We ran r2SCAN on DyN6Tm5 (space group C2/m) and found that its hole mass (at 3° from [10−1]) is 0.47 m_e and its hole mass (across that direction) is 0.48 m_e.
When iridium-193 Mössbauer spectra of tetragonal IrMn<sub>2</sub>Cr (space group P4/mmm) is calculated with r2SCAN, the isomer shift against Ir metal (Ir) is 0.61 mm/s.